{"compound": "Pt7SnSi2", "space_group": "I4/mmm", "method": "r2SCAN", "unscreened plasma energy of free electrons [eV]": 4.63, "least unscreened plasma energy over polarisations [eV]": 4.45, "lowest plasmon [eV]": 21.01, "sunlight absorbed by an opaque piece [%]": 41, "daylight through a 10 nm film [%]": 19, "width of hyperbolic range [eV]": 0.00}